Simulation summary

According to r²SCAN, Ti5VFe4 (R-3m, no. 166) has a shear modulus of 99 GPa and a Young's modulus of 250 GPa.